Within r2SCAN+rVV10, hexagonal Mo3N5W2 (P-6m2, no. 187) (uniaxially strained by +2.4% along [0001], zero transverse strain) (remark: doubtful: it includes the strain energy of another functional's geometry) is found to have an energy relative to the unstrained cell of 22.54 meV/atom.
Within PET-OMat-S (machine-learned potential), hexagonal Mg2Ni (P6222) (-3% uniaxial strain along [0001], other dimensions held) is found to have an energy relative to the unstrained cell of 6.303 meV/atom and a uniaxial stress, positive in tension of -4.074 GPa.
hexagonal close-packed rhenium ([1-100] axis strained uniaxially by +1.6%) was studied in EAM (force field), where its energy relative to the unstrained cell equals 5.177 meV/atom and its uniaxial stress, positive in tension equals 7.117 GPa.
tetragonal O4TaTi (P-42_1m, no. 113) ((001) in-plane biaxial strain of -2.25%) was studied in MACE-MPA-0 (machine-learned potential), where its energy relative to the unstrained cell equals 10.63 meV/atom and its mean in-plane stress, positive in tension equals -6.712 GPa.